Simulation summary

Er3Ir3Ga8 [Immm] was studied in r²SCAN, where its states at the Fermi level per eV per atom of its element (Er 5d) equals 0.53, its states at the Fermi level per eV per atom of its element (Ir 5d) equals 0.48, its states at the Fermi level per eV per atom of its element (Ga 4s) equals 0.030 and its states at the Fermi level per eV per atom of its element (Ga 4p) equals 0.29.